Crystal  Space group  System  Method  Remark  Result
dissociation step CO(a) → C(a) + O(a) on Ru(0001) with a pre-existing adlayer of 11.8 F atoms per nm²  -  cell cross-section 1.02 nm^2  r2SCAN+rVV10//rev-vdW-DF2  the same calculation in rev-vdW-DF2 missed its lab check on clean surfaces' barriers; the barrier may be far too high, as the path may not begin at the reactant's lowest pose  energy barrier for the surface reaction from the adsorbed initial state 3.80 eV; reverse activation barrier from the separately adsorbed products 2.18 eV; saddle-point energy with respect to the gaseous reactant 2.30 eV; ΔEa,app (covered − clean), with gas-phase reference states 2.45 eV
amorphous In-Ga-Zn oxide (In:Ga:Zn = 2:3:1)  -  O atom (bonded to 2 Ga and 1 Zn; 2.64 Å from the defect) at an O vacancy holding two H (charge +2; as one H on metal and a hydroxyl; the missing O was bonded to 1 In, 2 Ga and 1 Zn; nearest metals Ga at 1.8 Å, Ga at 2.3 Å, In at 2.4 Å, Zn at 2.8 Å and Ga at 3.4 Å)  LAK on r2SCAN geometries  such values missed their lab check; a learned potential made the glass  ¹⁷O C_Q 4.45 MHz
ZnTe  F-43m  decohesion between adjacent (110) planes, separated between two adjacent mixed Zn–Te layers, originally 2.16 Å apart  r2SCAN  -  traction at a rigid opening displacement of 0.15 Å 4.62 GPa; traction at a rigid opening displacement of 0.3 Å 7.18 GPa; traction at a rigid opening displacement of 0.45 Å 8.39 GPa; traction at a rigid opening displacement of 0.6 Å 8.78 GPa; traction at a rigid opening displacement of 0.8 Å 8.11 GPa; traction at a rigid opening displacement of 1.05 Å 6.78 GPa
α-Al2O3  -  Hf(Al)–C(O) pair, charge 0, spin 1/2, about C1 symmetry, nucleus: O with 4 Al at 1.86 to 1.97 Å, 2.63 Å from the atom with the most spin  PBEsol on HSE06 geometries  -  ¹⁷O hyperfine coupling (Axx + Ayy + Azz)/3 -21.1 MHz; ¹⁷O dipolar hyperfine coupling T (A∥ = a_iso + 2T) -5.90 MHz; ¹⁷O quadrupolar coupling constant CQ 2.03 MHz; atomic spin population (Voronoi partitioning) 0.039 electrons
clean rutile SnO2 (110) surface  -  ordered monolayer of the carboxylic acid C3H6O2 (R-COOH → RCOO* + H*, R = ethyl, H* on a surface anion), 2.33 molecules per square nanometre, with 1 in the computational cell  rev-vdW-DF2  this kind of calculation missed its lab check; sensitive to the slab's thickness  SAM thickness (uncoated surface's top atom to molecules' top atom, H atoms excluded) 3.2 angstrom
reaction Ni(tmeda)Cl* + Al(CH3)3Cl* → Ni(tmeda)(CH3)Cl* + Al(CH3)2Cl* on Al/Ni-terminated NiAl(110)  -  tmeda: tetramethylethylenediamine  optB88-vdW//rev-vdW-DF2  the same calculation in rev-vdW-DF2 missed its lab check; a lower minimum lies just before the saddle; only an estimate, as no saddle converged; further bonds break past the saddle  barrier height from the separately adsorbed reactants 0.93 eV
the aqueous cleavage of the Si-O bond of Si(OH)2F-OSiH3 (a cluster model of SiO2) by water  -  6 further explicit waters, in pure water, associative path  PBE0-D3(BJ)/SMD//B3LYP-D4  this method missed its lab check; the change with temperature is unreliable  log10 of the reaction rate per bond in 1/s from the Eyring equation for pure water at 80 °C 4.2; log10 of the reaction rate per bond in 1/s from the Eyring equation for pure water at 160 °C 4.0
diamond cubic Si  Fd-3m  interstitial Cl, charge 0, spin 1/2, about C2 symmetry, nucleus: Si with 4 Si at 2.33 to 2.36 Å, 5.51 Å from the atom with the most spin, mean of 4 alike  HSE06  the cell is far too small for this state; sensitive to the k-mesh; the isotropic part lacks core polarization  Si-29 contact hyperfine constant -14.2 MHz; silicon-29 dipolar hyperfine coupling constant (A∥ − A_iso)/2 -0.45 MHz
CH3CH2OH* → CH2CH2OH* + H* on Cp-precovered Ir(111) (1.9 Cp/nm²)  -  cell cross-section 1.61 nm^2  RPBE//rev-vdW-DF2  not checked against measurements; the layer has a lower arrangement that the search missed  reaction energy with each species adsorbed separately 0.21 eV
NbC  Fm-3m  decohesion between adjacent (111) planes, split across an interplanar gap of 1.29 Å, exposing carbon on one face and niobium on the opposite face  r2SCAN  not checked against measurements; r2SCAN probably overstates the clean faces' magnetism; may depend on the slab's thickness  relaxed cleavage energy (sum over both faces, 1×1 cell) 8.43 J/m^2
O vacancy with 2 of its neighboring O swapped for 2 N, near the a-ZrO2/a-Al2O3 interface  -  within non-crystalline Al2O3, 0.1 Å from interface no. 1  r2SCAN  one site in one model; includes a wider rearrangement of the stack; a lower structure may be missing; involves a charge at which two N have bonded as N2 or its anion; a nearby site is lower; a lower state of another sort isn't counted; not checked against measurements  passivation reaction energy (negative if exothermic) exchanging atoms with N2 molecules and O2 molecules, Fermi level at mid-gap of amorphous ZrO2 7.72 eV
hexagonal La2O3  P-3m1  Hf on La's site, net spin 1 μB at charge 0 and 0 μB at charge -1, in a metastable form at charge 0  HISS  one charge is never the lowest (negative U); such barriers missed their lab check, and real ones can be far lower  classical barrier for electron capture at charge state 0 (configuration-coordinate diagram) 0.04 eV; Eb (Marcus), electron capture, q = 0 0.05 eV
chlorinated m-HfO2(-111) with 9.2 Cl/nm²  -  reaction Hf* + 4 Cl* + 3 CF3COOH(g) → Hf vacancy + HfCl(CF3COO)3(g) + 3 HCl(g) at a top Hf atom (originally bonded to 4 O and 3 Cl), 1.31 nm^2 surface supercell  rev-vdW-DF2//r2SCAN+rVV10  r2SCAN+rVV10 missed its lab check on which materials etch; includes the strain of a crowded layer; may include a rearrangement of the surface  energy of the overall reaction per atom removed 0.87 eV
adsorbate-free Cu(110) surface  -  ordered monolayer of the carboxylic acid C19H38O2 (R-COOH → RCOO* + ½ H2, R = octadecyl), 3.72 molecules per square nanometre, with 1 in the computational cell  BEEF-vdW on rev-vdW-DF2 geometries  not checked against measurements; a thicker slab binds a little more weakly  reaction energy per molecule relative to the uncoated surface and gas-phase molecules (negative = favorable) -2.23 eV
Sr5Ti4O13:La,Sc (RP structure, 1 La_Sr and 1 Sc_Ti per 2 f.u.)  -  lowest-energy arrangement found, stress-free, space group P1, axes of the ideal Ruddlesden-Popper cell with a ≤ b  LDA  not checked against measurements  unit-cell edge length a 3.857 angstrom; lattice parameter b 3.863 angstrom; cell length c 35.732 angstrom; cell volume divided by the number of formula units 266.22 Å3; average M–X–M angle between connected octahedra 169.4 °; max(abs(α − 90°), abs(β − 90°), abs(γ − 90°)) 0.2 °
gallium zinc oxide (amorphous, 1 Ga per 2 Zn)  -  O atom (bonded to 1 Ga and 3 Zn at 1.84 to 2.14 Å), sample 6, generated by quenching, no defect introduced  LAK on r2SCAN geometries  such values missed their lab check; a learned potential made the glass  ¹⁷O C_Q 2.27 MHz